Calculated properties

Ta4C5(001) slab (space group #87); r²SCAN; work function 4.60 eV
SrPd6Ga4 (space group P-6m2), (0001) surface; r²SCAN; surface energy per unit area 1.26 J/m2
Mg2ZnS3 (space group #9); HSE06; volume 21.8 Å^3/atom
Ag16SnGe7O24(1-13) slab (space group #1); r²SCAN; surface energy per unit area 0.69 J/m2
TiPd2(001) slab (space group #139); r²SCAN; surface energy per unit area 1.80 J/m2
Hf8C4N (space group #166); r²SCAN; bulk modulus B 168 GPa
Sc6CoNi2 (space group #140); r²SCAN; net magnetization 0.00 μ_B/atom
RbTiSe2 (space group #15); r²SCAN+rVV10; formation enthalpy -1.42 eV atom⁻¹
IrCuB (space group #43); r²SCAN; bulk modulus B 202 GPa
Ni2SnP (space group Pnma), (301) surface, no spin; r²SCAN; work function 4.72 eV
Ca2CrMoO6 (space group #12); r²SCAN+U; shear modulus 80 GPa; Young's modulus of elasticity 210 GPa
Mg2Hg3Se5 (space group #119); r²SCAN; volume 28.1 Å^3/atom
Co2AlSi2 (space group #164); r²SCAN; formation enthalpy -0.45 eV atom⁻¹
Fe3Pd4 (space group C2/m), (112) surface; r²SCAN; surface energy per unit area 1.69 J/m2
AgInS2 (space group #115), neutral silver vacancy, μ_Ag at the Ag-rich limit; r²SCAN+rVV10; formation energy 0.87 eV
Hf5N4 (space group #166); r²SCAN; volume 12.8 Å^3/atom
MgZn2S3 (space group #36); G0W0 with spin-orbit coupling; calculated energy band gap 4.32 eV
Lu15InZr16O56 (space group #5); r²SCAN; formation enthalpy -3.62 eV atom⁻¹
Sr3Nb4O12 (space group Im-3); r²SCAN; elongation of the Wulff shape 1; flatness of the equilibrium crystal habit 1; Wulff-averaged surface energy 1.257 J/m2; formation energy of a 5 nm nanoparticle -2.989 eV atom⁻¹
GdO(NO3) (space group #39); r²SCAN; bulk modulus B 31 GPa
Cs2CdTe2(010) slab (space group #72); r²SCAN; IP 3.70 eV
KAu2Cd3 (space group #191); r²SCAN; formation enthalpy -0.25 eV atom⁻¹
Ni3IrSb8 (space group P2/m); r²SCAN; bulk modulus B 102 GPa
SrFe2O(PO4)2 (space group #62), species: O2; r²SCAN+U; reaction energy for O2 evolution 3.49 eV per molecule; weight fraction released as O2 in the first step 2.8 %